{"formula": "alpha-quartz silica", "case": "vacancy–H defect pair (Va_{Si}–Hᵢ), charge -3, C1 symmetry, local vibrational mode: the 2nd highest of 3, a bend or wag of H across its bond to O", "xc": "PBEsol at r2SCAN's lattice", "remark": "may depend on the cell's size and k-points; may lie within the host's longitudinal optical band", "harmonic frequency [cm⁻¹]": 1244}
{"formula": "CHCC* dissociation into CH* and C2* on W(110)", "xc": "r2SCAN+rVV10//rev-vdW-DF2", "remark": "not checked against measurements", "reaction energy for separately adsorbed reactants and products [eV]": -1.45}
{"formula": "the gas-phase dissociative electron attachment e⁻ + SiH3(iPr-amd) → SiH2(iPr-amd)⁻ (rearranged) + H", "case": "iPr-amd: N,N'-diisopropylacetamidinato", "xc": "ωB97M-V//ωB97X-D3(BJ)", "remark": "not checked against measurements", "thermochemical threshold at 0 K [eV]": 2.33}
{"formula": "copper (Cu)", "sg": "Fm3̄m, No. 225", "case": "substitutional Ag-Cl pair (both on Cu sites), 108-site cell, d_pair = 4.34 Å, site-to-site distance 4.37 Å, 2 host neighbors in common", "xc": "PBEsol on rescaled r2SCAN geometries", "remark": "the same calculation in r2SCAN missed its lab check on indium's pairs in Cu and Ag", "pair binding energy (positive when binding is favorable) [eV]": 0.008}
{"formula": "reaction Ti(cyclo[CCHCHCHCH])(N(CH3)2)3* → Ti(N(CH3)2)3* + cyclo[CCHCHCHCH]* on Si-terminated C54-TiSi2(111)", "xc": "optB88-vdW//rev-vdW-DF2", "remark": "the same calculation in rev-vdW-DF2 missed its lab check; the surface itself rearranges; DFT didn't follow the whole path", "reaction barrier measured from the adsorbed reactant [eV]": 0.77}
{"formula": "[Zn(NH₂OH)₂(H₂O)₄]2+ (solvent: water)", "case": "octahedral, singlet, ligand bound by 1 O on N and 1 amine N, protonated at O on N and amine N; ligand, in any protonation state: hydroxylamine", "xc": "ωB97M-V/SMD//B3LYP-D4 with no outer waters", "remark": "a structure keeps a stray imaginary mode", "HOMO level [eV]": -10.460, "E_LUMO (possibly a diffuse state) [eV]": 0.391, "gas-to-solution transfer energy (continuum solvent model) [kJ mol⁻¹]": -896.1, "dipole moment (origin at the center of mass) [D]": 9.60}
{"formula": "gas-phase reaction HfCp2Cl2 + SiH3OH → Hf(OSiH3)CpCl2 + CpH", "case": "second reactant: a molecular model of a lone silanol, in its smallest model; surface modeled: silica", "xc": "PW6B95-D3(BJ)//ωB97X-D3(BJ)", "remark": "not checked against measurements; part of the path wasn't followed, so the barrier may be higher", "enthalpy barrier at 298 K with respect to the free reactants on the singlet potential energy surface [kJ mol⁻¹]": 64.5}
{"formula": "Si:Al (Fd-3m, [Al] = 3.9×10²⁰ cm⁻³, 0.781% of Si sites)", "case": "without spin-orbit coupling, periodic arrangement of neutral dopant atoms, undoped bulk r2SCAN cell dimensions", "xc": "LAK on r2SCAN geometries", "remark": "not checked against measurements", "number of mobile holes per impurity atom": 1}
{"formula": "Br⁻ + TiClBr⁺ ion-pair channel of gas-phase TiClBr₂ under electron impact", "xc": "PBE0-D3(BJ)//ωB97X-D3(BJ)", "remark": "not checked against measurements", "thermochemical threshold at 0 K [eV]": 8.54}
{"formula": "a-HfO₂ with an OH site density of 6.7 sites/nm²", "case": "reaction [C2H5O]* + Hf(OtBu)4 → OtBu* + [C2H5O]Hf(OtBu)3 (Hf(OtBu)4 = tetrakis(tert-butoxo)hafnium) at a full inhibitor layer of ethanol (bound by EtOH + OH* → C2H5O* + H2O; 5.9 per nm²), 1.19 nm² surface unit cell", "xc": "r2SCAN+rVV10", "remark": "not checked against measurements; from a constrained structure, not a true saddle; one patch of a glass that a learned potential made; the constraint may raise the top", "saddle-point energy relative to the isolated reactants [eV]": 1.92}
{"formula": "gas-phase electron-impact dissociative ionization e + TaCl₄ → TaCl₃⁺ + Cl + 2e", "xc": "PBE0-D3(BJ)//ωB97X-D3(BJ)", "remark": "not checked against measurements", "thermochemical threshold at 0 K [eV]": 11.92}
{"formula": "zincblende GeSi", "case": "substitutional Nb impurity at the Si site (NbSi)", "xc": "r2SCAN with HSE06 band edges", "remark": "less sure for a partly filled d or f shell", "transition level ε(1-/0) measured from the VBM [eV]": 0.50, "transition level ε(1-/0) measured down from the CBM [eV]": 0.59}